Calculations on the reaction Hf(N(CH3)2)3(Cp)* → Hf(cyclo[CCHCHCHCH])(N(CH3)2)3* + H* on Si-terminated HfSi(210) (axes b < c < a) with harmonic transition-state theory on RPBE//rev-vdW-DF2 (remark: an adsorbate's ring lies on the surface, and has nearly left its metal) yield a base-10 logarithm of the per-site reverse rate constant in s⁻¹ at 300 °C and unit coverages of 0.6. With r²SCAN-D4/SMD//B3LYP-D4, we obtain for the aqueous cleavage of the Si-N bond of SiF3-NHSiH3 (a cluster model of silicon nitride) by water (6 further explicit waters, in pure water, associative path) (remark: this method missed its lab check; in ωB97M-V/SMD it lies below a neighboring minimum, so is no barrier from that side; the vibrations don't confirm a saddle) a Gibbs free energy of the first transition state (Si-O bond formation and H transfer) relative to the separated reactants at 25 °C of 24.2 kJ mol⁻¹. Calculations on a Zn atom (bonded to 4 O; 3.86 Å from the defect) at an O vacancy holding two H (charge 0; as two H on metals; the missing O was bonded to 3 In and 1 Zn; nearest metals In at 2.2 Å, Zn at 2.2 Å, In at 2.3 Å, In at 2.5 Å and Ga at 3.2 Å) in amorphous indium gallium zinc oxide with an atomic ratio of In:Ga:Zn = 4:1:1 with r²SCAN (remark: such values missed their lab check; a learned potential made the glass) yield a ⁶⁷Zn quadrupole coupling C_Q (eQV_zz/h) of -26.8 MHz and a quadrupole asymmetry parameter η of 0.63. Calculations on a Ga atom (neighbours O at 1.85, 1.88 and 1.89 Å; H at 1.56 Å; nearest metal Ga at 2.92 Å; 1.56 Å from the defect) at interstitial H (charge -1; as H on metal; nearest metals Ga at 1.6 Å, Ga at 2.6 Å, Ga at 2.7 Å, Ga at 2.8 Å and Zn at 2.9 Å) in a-GaZnO (Ga:Zn = 5:1) with HSE06 on r²SCAN geometries (remark: such values missed their lab check; a learned potential made the glass; usually not the lowest form at this charge) yield a NQCC C_Q for Ga-71 of -27.8 MHz and a quadrupole asymmetry parameter η of 0.61. Calculations on the reaction Si3H8* → SiH3SiH2* + SiH3* on Ni-terminated δ-Ni2Si(100) (axes b < a < c) precovered with 2.9 CH2CHCH2 per nm² (surface cell area 1.05 nm²) with rev-vdW-DF2 (remark: this method missed its lab check on clean surfaces' barriers; the layer rearranges into a higher form than its reference, and a lower one may exist) yield an Ea,app (from the gas-phase reactant) of -1.45 eV. Calculations on Ta substituting for Co at the coincidence interface of Si-terminated CoSi2(111) with Ta-terminated WC-type TaN(0001) (Γ = 1/0.86 atoms/nm², 7:12 interface supercell, twisted by 10.9°, TaN lattice strained -2.2% and -2.2%) with r²SCAN (remark: not checked against measurements; an idealized interface, with no sites tried inside the TaN) yield a segregation energy from its most stable form, off the lattice sites beside an empty Co site, in bulk CoSi2 (negative if bound) (most stable site) of -1.54 eV. Calculations on a Ga atom (bonded to 4 O; 3.62 Å from the defect) at interstitial H (charge -1; as H on metal; nearest metals Ga at 1.7 Å, Zn at 1.7 Å, Ga at 2.5 Å, In at 3.5 Å and In at 3.6 Å) in amorphous indium gallium zinc oxide with an atomic ratio of In:Ga:Zn = 2:3:1 with r²SCAN (remark: not checked against measurements; a learned potential made the glass; usually not the lowest form at this charge; includes a lasting rearrangement of the glass; without the cell's charged background, about 0.2 eV higher per unit of positive charge; with the core hole its sign may differ) yield an initial-state ΔBE(Ga 1s) vs. the Ga mean in the defect-free film of -0.26 eV and a defect-induced initial-state shift in the Ga 1s binding energy of the same atom of -0.33 eV. With r²SCAN, we obtain for copper monoiodide (CuI) (F-43m) (under (111)[11-2] shear, all other stress components relaxed) a volumetric strain at a shear strain of 21% of -1.0 %, a volumetric strain at a shear strain of 24.5% of -1.4 %, a volumetric strain at a shear strain of 28% of -1.9 %, a volumetric strain at a shear strain of 31.5% of -2.4 %, a volumetric strain at a shear strain of 35% of -2.9 % and a volumetric strain at a shear strain of 38.5% of -3.5 %. Calculations on Hg substituting for Ge in rutile germanium(IV) oxide (P4_2/mnm) (charge +1, spin 1/2, about D2h symmetry) with r²SCAN on HSE06 geometries yield a combined contribution of all germanium atoms to the net spin magnetisation of 0.01 electrons, a combined contribution of all mercury atoms to the net spin magnetisation of 0.24 electrons and a combined contribution of all oxygen atoms to the net spin magnetisation of 0.75 electrons. With r²SCAN+rVV10, we obtain for SiH3(NiPr2) on Ge(100)-(2×1) bearing an OH–H pair on every dimer in the same-side (non-alternating) arrangement along the row (molecular adsorption, coverage 0.78 nm⁻²) (remark: at best metastable, as a reacted form is lower in r2SCAN+rVV10) a net Bader charge of the adsorbate of 0.04 e and a ΔE_vac on adsorption of -0.27 eV. Calculations on diffusion of the Ni self-interstitial along the coincidence interface of Si-terminated NiSi2(111) with O-terminated α-quartz SiO2(0001) (matched at 7:4 surface cells, rotated by 19.1°, SiO2 strained by 2.4% and 2.4%) with GGA-PBEsol (remark: the same calculation in r2SCAN missed its lab check; an idealized interface; a path might leave an antisite behind) yield a lowest-direction migration energy relative to bulk of 0.14 eV and a migration barrier in the easiest direction minus the bulk's, plus the segregation energy of -1.25 eV. Calculations on Hf substituting for La complexed with Hf substituting for La in A-lanthanum sesquioxide (most stable geometry for each charge state) with r²SCAN (remark: depends on the cell's size; not checked against measurements) yield a ΔV_rel (q = +2, EF = EV) of -5.5 Å³, a relaxation volume ΔV_rel of the +2 charge state, Fermi energy at the conduction band edge of -4.9 Å³, a sensitivity of the defect formation energy to biaxial tensile strain in the (001) plane, charge state +2, electron chemical potential at the VBM of 334 meV/%, a lowest slope of formation energy vs. tensile strain among defect orientations, uniaxial stress along [100], charge +2, Fermi level at the valence band maximum of 53 meV/% and an upper limit over orientations of the formation energy vs. tensile strain slope, uniaxial stress along [100], charge +2, Fermi energy at the valence band edge of 70 meV/%. With HSE06 ΔSCF on r²SCAN+rVV10 geometries, we obtain for an O atom (in O3Ru; bonded to Ru, and to Si of the surface) of reacted RuO4 (split into O2Ru (on Ge and Si), O (on Ge and Si) and O (on Si)) on Cl-terminated Si0.5Ge0.5(100)-(2×1) (one Cl per dimer atom) (surface coverage 0.82 nm⁻²) (remark: its lab check passed, but had no case like this; one random arrangement of the alloy; other products may be lower) an O 1s binding energy (referenced to the vacuum level of the adsorbate-free surface, calibrated to one measured line) of 536.14 eV. With harmonic transition-state theory on rev-vdW-DF2, we obtain for the reaction AlH(CH3)2* → AlH(CH3)* + CH3* on Al-terminated θ-CuAl2(001) precovered with 2.2 dmap per nm² (1.83 nm² cell, dmap: 1-dimethylamino-2-propoxide) (remark: this method missed its lab check on clean surfaces' barriers; the surface itself rearranges; the layer rearranges into a higher form than its reference, and a lower one may exist) a base-10 logarithm of the per-site reverse rate constant in s⁻¹ at 300 °C and unit coverages of 5.4 and a decadic logarithm of the reactive sticking coefficient at 300 °C in the absence of blocking by the layer of -1.3. With r²SCAN, we obtain for a free-standing (110) slab, 5.06 nm thick, of nickel monoaluminide (NiAl) (Pm-3m) (number of atomic layers: 25, T: 300 K, transport axis: [001]) (remark: not checked against measurements) a ballistic conductance per unit width for a Fermi level shift of -0.2 eV of 61.4 G₀/nm, a ballistic conductance per unit width for a Fermi level shift of -0.1 eV of 60.2 G₀/nm, a ballistic conductance per unit width for a Fermi level shift of +0.1 eV of 58.4 G₀/nm and a ballistic conductance per unit width for a Fermi level shift of +0.2 eV of 55.9 G₀/nm. With DD-PBE0, we obtain for interstitial H in amorphous In-Ga oxide (In:Ga = 1:1) (180-atom sample no. 4, Fermi level at the conduction band minimum, against ½H2) (remark: a learned potential made the glass; the activation energy is too high, to judge by measurements) a combined formation (lowest) and long-range migration energy, E_f + Eb, in the +1 charge state of 0.63 eV. With optB88-vdW//rev-vdW-DF2, we obtain for the SiH2I2* → SiHI2* + H* step on CsCl-type RuSi(110) with Ru/Si termination and a PF3 precoverage of 3.1 nm⁻² (surface cell area 0.97 nm²) (remark: the same calculation in rev-vdW-DF2 missed its lab check on clean surfaces' barriers) a reverse barrier height, Eb,rev, from products at infinite separation on the surface of 1.01 eV and an Ea,app (from the gas-phase reactant) of -0.75 eV. Calculations on a single layer of NbOI2-type TaOCl2 (polar input structure, geometry optimized) with r²SCAN+rVV10 (remark: this method missed its lab check; it has no polar well) yield a polar displacement of the metals along the metal-oxygen chain axis of 0.000 Å. With HSE, we obtain for Ti substituting for Hf complexed with In substituting for Hf in baddeleyite-type hafnium(IV) oxide (charge 0, spin 1/2, about C1 symmetry, nucleus: Ti with 7 O at 1.89 to 2.27 Å, part of the defect, 2.05 Å from the atom with the most spin) (remark: a lower, rearranged state exists) an integrated spin magnetization in the atom's Voronoi volume of -0.034 electrons, a spin-up minus spin-down s occupation in the atom's PAW sphere of -0.002 electrons, a p-orbital spin population in the atom's PAW sphere of -0.003 electrons and an atomic d spin population ρd (PAW sphere) of -0.033 electrons. Calculations on the transition state for gas-phase abstraction from Ta(CH3)3Cl2 by atomic bromine to give Ta(CH2)(CH3)2Cl2 and HBr (doublet reaction channel) with ωB97X-D3(BJ) yield a r(C–H) for the bond being broken of 1.86 Å, a MBO of the breaking C–H bond of 0.14, a length of the developing bromine–hydrogen bond of 1.46 Å and a Mayer bond order (MBO) of the Br–H bond being formed of 0.85. With PBEsol on rescaled r²SCAN geometries, we obtain for C migration by the interstitial mechanism in RhSi (Pnma) (remark: not checked against measurements) an activation energy for migration along [100] neglecting zero-point energy of 1.14 eV and a migration energy Em along [100] including r2SCAN ZPE of 1.11 eV. Calculations on S substituting for C in 4H-carborundum (P6_3mc) (4H polytype, charge +1, spin 1/2, on the hexagonal site of C, about Cs symmetry, nucleus: Si with 4 C at 1.87 to 1.89 Å, 3.12 Å from the atom with the most spin, mean of 2 alike) with PBEsol on HSE06 geometries yield an integrated spin magnetization in the atom's Voronoi volume of 0.016 electrons. Calculations on a free-standing (011) film of 16 cation layers cut from polar orthorhombic (Pca21) Hf0.5Zr0.5O2 (polar axis c, Hf and Zr in alternate planes, bare) with LDA on r²SCAN+rVV10 geometries (remark: not checked against measurements; unsure, as the film's gap is nearly or fully closed in r2SCAN+rVV10; includes the effect of the field from its faces' net charge; it may have no barrier to the lower form; only metastable) yield a surface excess energy per unit area relative to the parent crystal, averaged over both sides of 2.148 J m-2 and an E_rel (reference: bulk monoclinic P21/c) of 357.3 meV per cation. With harmonic transition-state theory on optB88-vdW//rev-vdW-DF2, we obtain for the dissociation of CH3CH2CH2CH* into CH3CH2CH2C* and H* on Si-terminated hexagonal MoSi2(10-11) (remark: the same calculation in rev-vdW-DF2 missed its lab check on barriers) a log₁₀ of the forward rate constant kf (s⁻¹) at 200 °C of 5.6, a log₁₀ of the forward rate constant kf (s⁻¹) at 300 °C of 6.8, a log₁₀ of the forward rate constant kf (s⁻¹) at 400 °C of 7.8 and a base-10 logarithm of the per-site reverse rate constant in s⁻¹ at 300 °C and unit coverages of 7.5.